Computed values

When the transition state of the gas-phase ligand exchange Mo((CH3)3CN)2(N(CH3)2)2 + SiH(CH3)3 → MoH((CH3)3CN)2(N(CH3)2) + Si(CH3)3(N(CH3)2) (singlet path) is calculated with ωB97X-D3(BJ), the distance between the Si and N atoms of the bond being made is 2.26 Å and the Mayer bond order of the forming Si-N bond is 0.30.

We ran RPBE//rev-vdW-DF2 on the reaction MoCp2* + H* → Mo(Cp)* + CpH* on Si-terminated Mo5Si3(110) (remark: the saddle is only one stage's, and another may be higher; the barrier may be far too high, as the path may not begin at the reactant's lowest pose; DFT didn't follow the whole path; the saddle is mainly another motion than the bond's breaking) and found that its activation energy Ea (reference: reactants adsorbed separately) is 2.08 eV.

When the recoil ejection of O from the surface of bare RuO2(110) slab (kick along the outward normal to the O atom, which has 2 O-Ru bonds to the surface and is outermost, 1.18 nm² cell at 0 K, one trajectory after a recoil of 6.021 eV) is calculated with r2SCAN molecular dynamics, the maximum attractive force on the departing O atom is 4.45 eV/Å, the height of the O atom above its initial position when the force peaks is 0.62 Å, the off-normal flight angle at the point of O escape is 0 deg, the lateral kinetic energy of the O atom as it clears the surface is 0.00 eV, the kinetic energy of the substrate when O clears the surface is 0.10 eV and the largest slab-atom displacement at the moment the ejected O comes clear is 0.12 Å.

We ran r2SCAN on HSE06 geometries on the complex formed by C at the N position and C at the N position in cubic BN (charge -1, spin 1/2, about C2v symmetry, nucleus: B with 1 C at 1.56 Å and 3 N at 1.57 to 1.58 Å, 1.56 Å from the atom with the most spin, mean of 4 alike) and found that its ¹¹B nuclear quadrupole coupling eQV_zz/h is -1.73 MHz and its Voronoi atomic spin population ρ is -0.004 electrons.

When Mo(C6H6)2 adsorbed on the silicon-terminated (112) face of tetragonal MoSi2 already covered with 6.1 chlorine atoms per square nanometer (1.65 nm² cell) is calculated with RPBE//rev-vdW-DF2 (remark: the same calculation in rev-vdW-DF2 missed its lab check on clean surfaces; the surface itself rearranges; includes a transfer of charge that depends on the cell, and is probably overstated; the search may have missed a lower arrangement of the layer; may include a further rebuilding of the surface), the adsorbate binding energy (negative = attractive) is -0.43 eV and the adsorption energy relative to that on the clean surface (positive = destabilized) is -0.61 eV.

We ran DFT-r2SCAN on an In atom (bonded to 5 O; 3.43 Å from the defect) at interstitial H (charge +1; as a hydroxyl; nearest metals Zn at 2.4 Å, Zn at 2.6 Å, In at 2.7 Å, In at 2.9 Å and In at 2.9 Å) in amorphous In-Zn oxide (In:Zn = 2:1) (remark: not checked against measurements; a learned potential made the glass; without the cell's charged background, about 0.2 eV higher per unit of positive charge; with the core hole its sign may differ) and found that its initial-state ΔBE(In 1s) vs. the In mean in the defect-free film is 0.38 eV and its In 1s binding energy shift in the initial-state approximation, relative to the same atom without the defect is 0.02 eV.

We ran r2SCAN+rVV10//rev-vdW-DF2 on loss of the cyclo-CCHCHCHCH ligand from Ir(cyclo-CCHCHCHCH)(CH2CHCHCH2)* to the Ir(100) surface, leaving Ir(CH2CHCHCH2)* (remark: this method puts whole depositions too far uphill; an adsorbate's ring lies on the surface, and has nearly left its metal) and found that its ΔrE for separately adsorbed species is 0.40 eV.

We ran B3LYP-D4/C-PCM on the third intermediate in the aqueous cleavage of the Si-Si bond of SiH2F-SiH3 (a cluster model of silicon) by NH2O⁻ (3 further explicit waters, etchant at 1 mol/L, associative path; at this point: with the bond broken and a new group on the center) and found that its Si-Si bond distance (bond to the leaving group) is 5.765 Å.